First-principles data

According to r2SCAN+U+rVV10, BaCu2MnCl8 (C2/m) has a magnitude of the Cu quadrupole coupling constant of 71.8 MHz, a highest NQR transition frequency for Cu of 40.4 MHz, a Vzz(Mn) of -1.46 ×10²¹ V/m², a manganese electric field gradient (EFG) asymmetry parameter of 0.47, a magnitude of the Mn quadrupole coupling constant of 11.6 MHz and a highest NQR transition frequency for Mn of 3.36 MHz. According to DFT-r2SCAN, NaOCN (R3m, rhombohedral) has a magnitude of the N quadrupole coupling constant of 0.489 MHz and a highest NQR transition frequency for N of 0.367 MHz. At the r2SCAN+rVV10 level, NbCuFr₂S₄ (Fddd, orthorhombic) shows a magnitude of the S quadrupole coupling constant of 6.35 MHz and a highest NQR transition frequency for S of 3.29 MHz. At the r2SCAN+U level, CuV₂O₁₀P₂ (P2₁/c, monoclinic) shows a magnitude of the V quadrupole coupling constant of 11.9 MHz, a highest NQR transition frequency for V of 2.56 MHz, a Vzz(P) of -1.46 ×10²¹ V/m² and a phosphorus electric field gradient (EFG) asymmetry parameter of 0.96. According to r2SCAN+rVV10, Sn₂InMnSe₅ (Cmc2₁, orthorhombic) has a magnitude of the In quadrupole coupling constant of 72.0 MHz and a highest NQR transition frequency for In of 12.0 MHz. According to DFT-r2SCAN, TiNb2Sb (Ama2) has a magnitude of the Sb quadrupole coupling constant of 8.77 MHz and a highest NQR transition frequency for Sb of 2.57 MHz. At the DFT-r2SCAN level, RbNaCa2Nb4O13 (P4/mmm) shows a magnitude of the Na quadrupole coupling constant of 0.522 MHz, a highest NQR transition frequency for Na of 0.261 MHz, a Vzz(Ca) of 0.67 ×10²¹ V/m², a calcium electric field gradient (EFG) asymmetry parameter of 0.00, a magnitude of the Ca quadrupole coupling constant of 0.659 MHz and a highest NQR transition frequency for Ca of 0.141 MHz. At the r2SCAN+U level, VTaF₆ (R3̄m, rhombohedral) shows a magnitude of the V quadrupole coupling constant of 0.086 MHz, a highest NQR transition frequency for V of 0.018 MHz, a Vzz(F) of 9.18 ×10²¹ V/m² and a fluorine electric field gradient (EFG) asymmetry parameter of 0.25.